Calculated properties

DFT-r2SCAN gives the Mg$_\text{In}$–Sn$_\text{In}$ center in indium phosphide InP (charge state 0) (remark: such values missed their lab check, which had only other elements; one k-point can split like atoms by about 0.3 eV) an initial-state P 2p core-level binding energy shift relative to the pristine crystal for an atom 1.4 Å from the defect center of -0.01 eV, a phosphorus 2p initial-state chemical shift in binding energy, referenced to the perfect lattice and averaged over the 2 atoms in the lower-valued of 2 distinct sets lying 3.3 Å from the centre of the defect of -0.47 eV, an initial-state P 2p core-level binding energy shift relative to the pristine crystal, averaged over 2 atoms at 3.3 Å from the defect center (higher value of 2 inequivalent site types at that distance) of 0.38 eV, an initial-state chemical shift of the In 3d binding energy with respect to the defect-free host, averaged over 4 atoms located 3.6 Å from the center of the defect of 0.03 eV, a phosphorus 2p initial-state core-level shift (CLS) in binding energy with respect to the pristine crystal, for the one atom with the lower value among 2 inequivalent types 4.4 Å from the center of the defect of -0.50 eV and an initial-state chemical shift of the phosphorus 2p binding energy, referenced to the perfect lattice, for the atom with the higher value of 2 distinct kinds lying 4.4 Å from the centre of the defect of 0.41 eV.

DFT-r2SCAN predicts that O on P's site next to O on P's site in zinc-blende GaP [F-43m] (charge -2) (remark: such values missed their lab check, which had only other elements; one k-point can split like atoms by about 0.3 eV) has an initial-state P 2p core-level binding energy shift relative to the pristine crystal for an atom 3.5 Å from the defect center of -0.78 eV, an initial-state chemical shift of the gallium 2p binding energy, referenced to the perfect host, for the atom with the 3rd highest value among 3 distinct kinds located 3.9 Å from the centre of the defect of -0.68 eV, an initial-state Ga 2p core-level shift (ΔBE) from pristine bulk for one atom in the shell 3.9 Å from the defect center, ranked 2nd of the shell's 3 site classes by decreasing value of -0.46 eV, an initial-state Ga 2p ΔBE referenced to the defect-free host (1 atom, distance to defect center 3.9 Å, algebraic maximum over 3 nonequivalent sites at that distance) of -0.03 eV, an initial-state P 2p core-level binding energy shift relative to the pristine crystal for an atom 4.0 Å from the defect center of -0.66 eV and an initial-state Ga 2p core-level binding energy shift relative to the pristine crystal for an atom 4.0 Å from the defect center of -0.76 eV.